Simulation summary

formula & case & theory & remark & common logarithm of the net per-site reaction rate in s⁻¹ at 150 °C, competition from other reactions ignored & common logarithm of the net per-site reaction rate in s⁻¹ at 250 °C, competition from other reactions ignored & common logarithm of the net per-site reaction rate in s⁻¹ at 350 °C, competition from other reactions ignored \\
\hline
OH-terminated amorphous SiO2 (4.1 OH nm⁻²) & reaction [C4H10O3P]* + Mo(CO)6 → [C4H10O3P]Mo(CO)5* + CO at a full inhibitor layer of butylphosphonic acid (bound by BuPO3H2 + OH* → PC4H10O3* + H2O; 3.4 per nm²), supercell area 1.45 nm², p_gas = 10 Pa & transition-state theory on optB88-vdW//r²SCAN+rVV10 & not checked against measurements; an unconfirmed saddle; one patch of a glass that a learned potential made; the separated products may be too high; the slab has a lower form; with estimated vibrations & -5.4 & -4.3 & -3.5 \\